First-principles data

Crystal; Space group; Method; Remark; net spin moment [Bohr magnetons per atom]
TiTc; Pm-3m; DFT (PBEsol); -; 0.00
Mo3N10Si2Ta2Ti2; R3m; r2SCAN meta-GGA; -; 0.00
MAX-phase CGaV2; -; r2SCAN meta-GGA; -; 0.00
Ga4GeSb2Te; I-42m; r2SCAN+rVV10; -; 0.00
Mo12O47SeZr6; Cm; r2SCAN+rVV10; -; 0.00
NO5TaTi2; I41md; HSE06 hybrid DFT; -; 0.00
ordered LiTa0.25Nb0.75O3; R3; HSE06 hybrid DFT; -; 0.00
NiIr4Ga3 intermetallic; I4/mmm; r2SCAN meta-GGA; the magnetic order is undecided; 0.21
Pb3Ti2SnO12 (lead titanium tin oxide); P-1; r2SCAN+rVV10; -; 0.00
Ga6Sb5Se6; P2; r2SCAN+D4; -; 0.00
Ta3Ru intermetallic; Immm; r2SCAN meta-GGA; -; 0.00
V5S6 (vanadium sulfide); C2/m; r2SCAN meta-GGA; -; 0.00
RbLiO; Pnma; r2SCAN meta-GGA; -; 0.00
ThNiRhAl2 intermetallic; P4/nmm; DFT-LDA; -; 0.00
KZnF3 (potassium zinc fluoride); P63/mmc; r2SCAN meta-GGA; -; 0.00
Mg3HfBe2B26 (magnesium hafnium beryllium boride); C2; r2SCAN+rVV10; -; 0.00
N3O3RaTi4; I4/mmm; r2SCAN meta-GGA; -; 0.02
NaVN2 (sodium vanadium nitride); R3; r2SCAN meta-GGA; -; 0.00
SrYAgS3; C2/m; r2SCAN meta-GGA; -; 0.00
PtZnSn intermetallic; F-43m; r2SCAN meta-GGA; -; 0.00
NbW4 intermetallic; I4/m; r2SCAN meta-GGA; -; 0.00
ordered TiSn0.125Si1.875O6; P1; r2SCAN meta-GGA; -; 0.00
Na3SbO4; P2/c; r2SCAN meta-GGA; -; 0.00
ZnBeO2 (zinc beryllium oxide); Pna21; r2SCAN meta-GGA; -; 0.00